DFT results

* Si dangling bond (backed by three Si) with added NH2 near the interface of HfO2 on Si(001), 0.6 Å below the upper HfO$_2$/Si(001) interface (interface 1), in the Si: HISS (remark: one site in one model; the site was built around H, so may be tight; a lower structure may be missing; the passivant also bonds to other atoms; not checked against measurements) binding energy (positive if bound) relative to a free NH2 radical (charge 0 before and after) 3.27 eV, binding energy (positive if bound) relative to a free NH2 radical (Fermi level at mid-gap of Si) 3.27 eV, binding energy (positive if bound) relative to a free NH2 radical (Fermi level at the CBM of Si) 3.05 eV